{"compound": "solid Ta(iPr-guan)(C5Me5)(NtBu)", "system": "crystalline molecular solid, P21/c symmetry, primitive-cell Z = 4", "method": "rev-vdW-DF2", "mean Ta-N bond length [Å]": 2.061, "mean Ta-C bond length [Å]": 2.468, "shortest intermolecular C-H contact [Å]": 2.59, "shortest intermolecular H-H contact [Å]": 2.14, "shortest intermolecular C-C contact [Å]": 3.36}
{"compound": "amorphous oxide with a metal composition of In:Ga:Zn = 1:1:4", "system": "O atom (bonded to 2 In and 2 Zn at 1.99 to 2.19 Å), quenched structure 5, no defects", "method": "r2SCAN with semicore states", "remark": "such values missed their lab check; a learned potential made the glass", "quadrupole coupling C_Q of ¹⁷O [MHz]": 3.28}
{"compound": "Zn atom occupying an Ru site in amorphous Ru72B28", "system": "arithmetic mean over sites", "method": "r2SCAN", "remark": "a learned potential made the glass", "Bader charge of Zn [e]": 0.43, "Bader volume of Zn [Å³]": 10.1, "magnetic moment of Zn [μB]": 0, "distance from Zn to its nearest atom [Å]": 2.25}
{"compound": "bare monoclinic HfO2(001)", "system": "C atom (bonded to H and 2 C; one of 5 alike) of intact adsorbed aniline, coverage 0.95 per nm²", "method": "PBEsol ΔSCF on r2SCAN+rVV10 geometries", "remark": "not checked against measurements; the surface is metastable, as it has a lower form", "core-level C 1s binding-energy shift (relative to C bonded to H and 2 C in gaseous aniline, a mean over 5 such atoms) [eV]": 0.33}
{"compound": "cassiterite (SnO2)", "system": "Mg_Sn defect, total magnetic moment 3 μB for q = +1 and 2 μB for q = 0", "method": "DD-r2SCAN + one-dimensional multiphonon theory with HSE06 coupling", "remark": "the same atoms are lower as another defect; the spin is unsure; from an extrapolated curve; other routes probably dominate; such values missed their lab check badly, and real capture can be far faster", "direct multiphonon capture cross-section at 300 K (electron capture at charge +1) [cm²]": 1.6e-22}
{"compound": "Zn(C2H5)2 adsorbed on Mo(110) precovered with 5.3 Br per nm²", "system": "1.12 nm² cell", "method": "r2SCAN+rVV10//rev-vdW-DF2", "remark": "the same calculation in rev-vdW-DF2 missed its lab check on clean surfaces; the layer rearranges into a higher form than its reference, and a lower one may exist; an adsorbed state may be short-lived; it may split as it lands", "change in adsorption energy from the clean surface (positive if weaker) [eV]": 0.54}
{"compound": "amorphous oxide with a metal composition of In:Ga:Zn = 5:1:3", "system": "O atom (bonded to 2 In and 1 Ga; 2.79 Å from the defect) at interstitial H (charge +1; as a hydroxyl; nearest metals Zn at 2.4 Å, Ga at 2.4 Å, In at 2.4 Å, In at 2.5 Å and Zn at 2.6 Å)", "method": "LAK on r2SCAN geometries", "remark": "such values missed their lab check; a learned potential made the glass", "quadrupole coupling C_Q of ¹⁷O [MHz]": 4.92}
{"compound": "aqueous [MoO2(C4H4O5)(OH)(H2O)]⁻", "system": "distorted octahedral, singlet, ligand bound by 1 alcohol O and 1 carboxyl O, protonated at carboxyl O; ligand, in any protonation state: L-malate", "method": "ωB97M-V/SMD//B3LYP-D4 with no outer waters", "HOMO energy [eV]": -9.753, "LUMO energy (may be a diffuse state) [eV]": 0.434, "continuum solvation energy [kJ/mol]": -309.7, "dipole moment (about the center of mass) [D]": 12.28}
{"compound": "rock-salt CaO with 4 Ba for Ca in 16 formula units", "system": "one quasi-random cell, stress-free, space group P1, pseudocubic axes a ≤ b ≤ c", "method": "LDA", "remark": "the same calculation in PBEsol on the r2SCAN+rVV10 structure missed its lab check", "optical permittivity along a": 4.20, "optical permittivity along b": 4.07, "optical permittivity along c": 4.07}
{"compound": "gaseous 1-methylcyclopentadiene (MeCpH)", "system": "C atom (bonded to H and 2 C; C-C 1.35 to 1.50 Å), isolated gas-phase molecule", "method": "CCSD(T) with a fixed core hole on r2SCAN+rVV10 geometries", "core-level C 1s binding-energy shift (relative to C bonded to 4 H in gaseous CH4) [eV]": -0.96}
{"compound": "the reaction Ir(CH2CHCHCH2)(Cp)* + O* → Ir(CH2CHCHCH2)* + cyclo[CH(O)CHCHCHCH]* on Ir(211) precovered with 7.7 O per nm²", "system": "1.82 nm² cell", "method": "optB88-vdW//rev-vdW-DF2", "remark": "the same calculation in rev-vdW-DF2 missed its lab check on clean surfaces' barriers; the path's real top is probably higher; the clean surface's value is doubtful; the clean surface was searched harder than the layer; only an estimate, as no saddle converged; the clean surface's cell may differ in width; it binds differently on the clean surface", "energy of the transition state less that on the clean surface, both relative to the gas [eV]": 3.77}
{"compound": "surface reaction Hf(NH2)Br4_ads → Hf(NH2)Br3_ads + Br_ads on HfN(100), Hf/N termination", "method": "RPBE//rev-vdW-DF2", "activation barrier from the adsorbed reactant [eV]": 0.50}
{"compound": "reaction in water in which H2O2 oxidizes the Si–H bond of SiH(SiH3)2–H (a molecular model of silicon)", "system": "microsolvated with 1 extra H2O, 1 mol·L⁻¹ etchant, oxidation in several steps", "method": "B3LYP-D4/C-PCM", "remark": "this method missed its lab check", "Gibbs energy rise at 25 °C (between the two points that set ωB97M-V's barrier) [kJ/mol]": 152.6}
{"compound": "In-Zn-O in the amorphous phase (In:Zn at. ratio 2:1)", "system": "In atom (bonded to 5 O at 2.07 to 2.22 Å), quenched structure 5, no defects", "method": "r2SCAN with semicore states", "remark": "such values missed their lab check, which had only other elements; a learned potential made the glass; the sign means little, as η is near 1", "quadrupole coupling C_Q of ¹¹⁵In [MHz]": -105}
{"compound": "SiH2CH3(ads) → SiHCH3(ads) + H(ads) on HfSi(210) (Si termination, b < c < a setting)", "method": "r2SCAN+rVV10//rev-vdW-DF2", "remark": "not checked against measurements", "reaction energy (each species adsorbed separately) [eV]": 0.17}
{"compound": "the aqueous cleavage of the Si-F bond of Si(OH)3-F by water", "system": "6 further explicit waters, in pure water, associative path", "method": "r2SCAN-D4/SMD//B3LYP-D4", "remark": "this method missed its lab check", "Gibbs energy barrier at 25 °C (largest rise from the reactants or any minimum reached first) [kJ/mol]": 60.1, "log10 of the Eyring rate per bond in s⁻¹ (25 °C, in pure water)": 2.3}
{"compound": "amorphous InGaZnO4 generated with a cooling rate of 3 K/ps", "system": "In atom (neighbours O at 2.09, 2.11, 2.13, 2.18 and 2.23 Å; nearest metal Zn at 2.97 Å; 2.16 Å from the defect) at an O vacancy with one H 2.5 Å away (charge 0; as H on metal; the missing O was bonded to 3 In; the metals nearest to the vacant site are In at 2.1 Å, In at 2.1 Å, In at 2.2 Å, Zn at 2.9 Å and Ga at 3.5 Å)", "method": "r2SCAN", "remark": "not checked against measurements; a learned potential made the glass; it may ionize in a larger cell; this method's Ga and In couplings were 30 to 70% too small in two measured radicals; the isotropic part lacks core polarization; this form is never the stable one in HSE06", "isotropic ¹¹⁵In hyperfine coupling [MHz]": 947, "principal ¹¹⁵In hyperfine value (smallest in size) [MHz]": 913, "principal ¹¹⁵In hyperfine value (middle in size) [MHz]": 916, "principal ¹¹⁵In hyperfine value (largest in size) [MHz]": 1013}
{"compound": "bilayer of WSiGeN4 (N-Si-N-W-N-Ge-N from the bottom) on MoSi2N4 in AbBcBbA BcCaCcB stacking", "system": "bottom-up stacking notation, uppercase anions, strained into a commensurate 1×1 cell", "method": "optB86b-vdW", "remark": "not checked against measurements", "valence band maximum relative to the vacuum above [eV]": -5.779, "conduction band minimum relative to the vacuum above [eV]": -4.295}
{"compound": "initially bare TiN(100), then modified (N replaced by 2 O: 8.4 per nm²)", "system": "recoil ejection of O from the surface, kick along the outward normal to the O atom, which has 3 O-Ti bonds to the surface and lies 0.21 Å below the highest atom, 0.71 nm² cell at 0 K", "method": "RPBE on r2SCAN geometries", "remark": "not checked against measurements", "frozen-atom removal energy (to take neutral O far away with every atom frozen) [eV]": 8.61}
{"compound": "amorphous oxide with a metal composition of In:Ga:Zn = 4:1:1", "system": "O atom (bonded to 2 In and 1 Ga; 2.83 Å from the defect) at interstitial H (charge -1; as H on metal; nearest metals In at 1.8 Å, In at 2.1 Å, Zn at 3.0 Å, In at 3.1 Å and In at 3.4 Å)", "method": "r2SCAN", "remark": "not checked against measurements; a learned potential made the glass; usually not the lowest form at this charge; without the cell's charged background, about 0.2 eV higher per unit of positive charge; with the core hole its sign may differ", "initial-state O 1s binding-energy shift (relative to its element's mean in the defect-free film) [eV]": -0.02, "initial-state O 1s binding-energy shift (relative to the same atom without the defect) [eV]": -0.11}
{"compound": "amorphous Si4O5N2", "system": "reaction Si-N + HCl → Si-Cl + H-N of one molecule with one Si-N bond, at one 1.73 Å bond picked as typical, with the attacked Si bonded to 2 O and 2 N, and the leaving N to 3 Si at angles of 107° and 129° to the bond, in the product", "method": "r2SCAN+rVV10", "remark": "a learned potential made the glass; the attacked bond doesn't fully break", "distance from the attacked Si to the leaving N [Å]": 1.89, "distance from the attacked Si to the molecule's Cl [Å]": 2.26, "distance from the molecule's Cl to the transferred H [Å]": 2.33, "distance from the leaving N to the transferred H [Å]": 1.05}
{"compound": "reconstructed F-terminated a-Al2O3 surface", "system": "one impact of a neutral 35 eV Ar atom, along the surface normal, aimed 0.1 Å off the outermost atom (F), line of flight 0.07 Å from F located 1.3 Å above the top and 0.98 Å from Al at the top, substrate at 0 K, depths positive below the host's highest atom, negative above", "method": "r2SCAN molecular dynamics", "remark": "one trajectory, not a mean; a learned potential made the glass", "gain in potential energy (at 51.5 fs) [eV]": 11.97, "gain in potential energy (at 75.9 fs) [eV]": 20.15, "gain in potential energy (at 149.3 fs) [eV]": 19.34, "gain in potential energy (at 175.1 fs) [eV]": 16.44, "gain in potential energy (at 199.8 fs) [eV]": 15.53, "gain in potential energy (at 251.7 fs) [eV]": 12.67}
{"compound": "a free-standing (011) film of 8 cation layers cut from monoclinic (P21/c) Hf0.5Zr0.5O2", "system": "Hf and Zr in alternate planes, with 1 × (O added as a peroxide) on each face per 38 Å² cell", "method": "r2SCAN+rVV10", "remark": "not checked against measurements", "surface energy (mean of both faces, relative to the crystal and free O2 at 0 K) [J/m2]": 1.91, "energy relative to the bulk monoclinic (P21/c) phase and free O2 at 0 K [meV per cation]": 558.7, "energy change from the bare film (per O added as a peroxide, taking up O2, negative if favorable) [eV]": 0.039, "magnitude of the difference between its faces' vacuum levels [eV]": 0.14, "change in ionisation energy from the bare film (from the bulk band edge, mean of both faces) [eV]": 1.24}
{"compound": "Al(CH3)2 adsorbate on an Al3Sc(111) slab with Al/Sc termination and 3.0 preadsorbed C5H5 per nm²", "system": "slab area 2.03 × 10⁻¹⁴ cm² per cell", "method": "rev-vdW-DF2", "remark": "this method missed its lab check on clean surfaces; the surface itself rearranges; may include a further rebuilding of the surface", "formation energy (against Al(s), CH4(g) and H2(g)) [eV]": 0.57}